| compound | case | theory | remark | result |
|---|---|---|---|---|
| near-interface oxygen vacancy in a-Al₂O₃/a-In₃GaZn₂O₈ | 2.6 Å into the amorphous In3GaZn2O8 from interface 1 | HISS | one site in one model; a metastable level in HSE06; the glass itself may hold the carrier; the defect moves or rebonds away from this site; a lower structure may be missing; the same calculation in HSE06 missed its lab check | E(+2/+1) − E_V, with E_V of amorphous In₃GaZn₂O₈ 2.74 eV |
| an O vacancy with added N near the interface of amorphous HfO2 on amorphous In3GaZn2O8 | 6.4 Å into the amorphous In3GaZn2O8 from interface 1 | DFT (r2SCAN) | one site in one model; the glass itself may hold the carrier; includes a wider rearrangement of the stack; the same calculation in HSE06 missed its lab check | E(+3/+2) − E_V, with E_V of amorphous In₃GaZn₂O₈ 0.34 eV; E(+2/0) − E_V, with E_V of amorphous In₃GaZn₂O₈ 0.89 eV; E(+2/-1) − E_V, with E_V of amorphous In₃GaZn₂O₈ 0.90 eV |